First-principles data

[r²SCAN+D3(BJ)] trigonal K4 O6 S1 Se1 (#156), (0001) in-plane biaxial strain of -2% (remark: without LO-TO splitting): top zone-centre optical mode = 978 cm^-1
[rVV10] rhombohedral ordered Zr0.25Ti0.75F2 (#160): C33 = 46.81 GPa, C44 = 11.25 GPa, highest Gamma-point phonon wavenumber of the calculated cell = 515.7 cm^-1, excess enthalpy over a mechanical mixture of R3m TiF2 and R3m ZrF2 = 11.50 meV/atom, Poisson's ratio (Hill) = 0.240
[TM] V2PdAsS4 (P-3m1) (remark: doubtful: it includes the strain energy of another functional's geometry): E_f = -0.71 eV atom⁻¹
[LDA] monoclinic ordered TlI0.5Cl0.5 (#6): calculated energy gap = 1.43 eV